DFT results

gaseous n-C3F7I, name: heptafluoro-1-iodopropane / binary-encounter-Bethe (BEB) theory on Hartree-Fock orbitals with an ωB97M-V threshold (remark: not checked against measurements) / total electron-impact ionization cross section at 12 eV 0.603 Å² / total electron-impact ionization cross section at 15 eV 1.67 Å² / total electron-impact ionization cross section at 20 eV 3.34 Å² / total electron-impact ionization cross section at 30 eV 7.37 Å² / total electron-impact ionization cross section at 50 eV 12.0 Å² / total electron-impact ionization cross section at 70 eV 13.8 Å²
gaseous CBr3, name: tribromomethyl radical / ωB97M-V//ωB97X-D3(BJ) / Br 4p share of the extra electron's orbital in the relaxed anion 42 % / C 2p share of the extra electron's orbital in the relaxed anion 35 % / C 2s share of the extra electron's orbital in the relaxed anion 20 % / root-mean-square radius of the extra electron's orbital in the relaxed anion 1.9 Å
amorphous InGaZnO4, Ga atom (bonded to 4 O; 2.60 Å from the defect) at interstitial H (charge +1; as a hydroxyl; nearest metals Ga at 2.4 Å, Ga at 2.6 Å, In at 2.7 Å, In at 2.8 Å and In at 2.8 Å) / HSE06 on r2SCAN geometries (remark: such values missed their lab check; a learned potential made the glass) / quadrupole coupling C_Q of ⁷¹Ga -9.2 MHz
Pb-substituted rutile TiO2 (12-f.u. supercell, 1 Pb_Ti, 1 oxygen vacancy), most favorable arrangement found, cell and ions relaxed, space group Pm, axes referred to ideal rutile, a ≤ b / PBEsol (remark: the same calculation in PBEsol on the r2SCAN+rVV10 structure missed its lab check; the rutile cell is partly reconstructed; the rutile cell can't hold a distortion that may lower it) / optical permittivity along a 6.75 / optical permittivity along b 6.75 / optical permittivity along c 7.79
Ta impurity in the Σ7 (0001) twist GB of hcp Ru, A = 1.33 nm² per solute / PBEsol (remark: only its sign in r2SCAN was checked against measurements) / Rice-Wang change in the work of separation per solute atom (negative if embrittling) (solute at its most stable site on either fracture surface) -0.06 eV
Ni_Pd in Pd(111) (site depth 2.3 Å) / rev-vdW-DF2 (remark: this method missed its lab check on pure metals; magnetic, but relaxed without spin; reference state: magnetic, but relaxed without spin) / segregation energy (from the like site 4.5 Å deep, negative if this site is favored) -0.03 eV
GaP, Zn interstitial defect, defect charge of +2 / PBEsol / distance from Zn to P (the 4 nearest P) 2.41 Å / stretching force constant between Zn and P (the 4 nearest P) 3.5 eV/Å² / distance from Zn to Ga (the 6 nearest Ga) 2.84 Å / stretching force constant between Zn and Ga (the 6 nearest Ga) 1.8 eV/Å²
monoclinic (P21/c) ZrO2 with La on 6.25% of the cation sites, Al on 6.25% of the cation sites and compensating vacancies on 3.12% of the O sites, stress-free, one quasi-random Zr28La2Al2O62 cell / r2SCAN+rVV10 / effective coordination number of O 3.2 / mean bond length of O 2.124 Å
the gas-phase ion-pair formation e⁻ + SnCl(OMe) → SnCl⁺ + OCH3⁻ + e⁻ / B2GP-PLYP-D3(BJ)//ωB97X-D3(BJ) (remark: not checked against measurements) / thermochemical threshold energy at 0 K 9.13 eV
Al,Ta-codoped polar orthorhombic HfO2 (Pca2₁) with 3.12% Al and 3.12% Ta on the cation sites, zero stress, single Hf30AlTaO64 SQS cell, homogeneous polarization switching with polar and spacer layers interchanged / r2SCAN+rVV10 / volume per cation site (at the transition state) 34.81 Å³ / calculated band gap (at the transition state) 4.63 eV
solid Si2H6O (SMILES [SiH3]O[SiH3]), molecular crystal, space group P212121, 4 formula units per primitive cell / rev-vdW-DF2 / mean Si-O bond length 1.660 Å / shortest intermolecular Si-O contact 2.96 Å / shortest intermolecular Si-Si contact 3.83 Å / shortest intermolecular Si-H contact 3.00 Å
Na single atom + V_S(top) + V_S(bottom), nearest pair, in free-standing 1T-PtS2 monolayer / RPBE on r2SCAN+rVV10 geometries (remark: the same calculation in r2SCAN+rVV10 missed its lab check; the empty opening is metastable) / binding energy (at its deepest site, against the free atom, positive if bound) 2.29 eV / energy relative to the free atom (at the transition state for passing through) 0.23 eV / energy relative to an adatom on the pristine sheet (at its deepest site) -0.87 eV / energy relative to an adatom on the pristine sheet (at the transition state for passing through) 1.64 eV
isolated system of one neutral hydrogen atom and one neutral silicon atom, lowest-energy state found, with respect to the isolated atoms / scalar-relativistic Hartree-Fock (remark: not checked against measurements) / interaction energy (0.05 Å apart) 2940.0 eV / interaction energy (0.07 Å apart) 1895.4 eV / interaction energy (0.1 Å apart) 1145.9 eV / interaction energy (0.125 Å apart) 812.4 eV / interaction energy (0.15 Å apart) 600.7 eV / interaction energy (0.2 Å apart) 358.7 eV
gas-phase reaction HfBr4 + HF → HfFBr3 + HBr / transition-state theory on ωB97M-V//PBE0-D3(BJ) (remark: not checked against measurements; the barrier from the reactants' complex may be much higher) / log10 of the rate per molecule in s⁻¹ under 100 Pa of the co-reactant (200 °C) 2.9 / log10 of the rate per molecule in s⁻¹ under 100 Pa of the co-reactant (300 °C) 3.0 / log10 of the rate per molecule in s⁻¹ under 100 Pa of the co-reactant (400 °C) 3.1
beta-Si3N4, P replacing Si neighboring a N vacancy defect, charge -1, spin 1/2, on the N site with 3 Si at a mean 1.74 Å, about C1 symmetry, nucleus: N with 3 Si at 1.72 to 1.81 Å, 3.3 Å from the atom with the most spin / r2SCAN on HSE06 geometries (remark: this charge is never the stable one; in a test radical the isotropic part was over 25% off the all-electron value) / isotropic ¹⁴N hyperfine coupling a 33.4 MHz / axial ¹⁴N hyperfine coupling b (A∥ = a + 2b) 1.59 MHz
glassy GeS2, reaction S-S + HF → S-F + H-S of one molecule with one S-S bond, at one 2.05 Å bond picked for a low transition state and as typical, with the attacked S bonded to 1 S and 1 Ge, and the leaving S to 1 S and 1 Ge at an angle of 100° to the bond, at the transition state / r2SCAN+rVV10 (remark: a learned potential made the glass; other bonds change too; the highest of 2 saddles; a higher saddle may lie on the way) / Bader charge of the attacked S -0.04 e / Bader charge of the leaving S -0.28 e / Bader charge of the molecule's F -0.64 e / Bader charge of the transferred H 0.00 e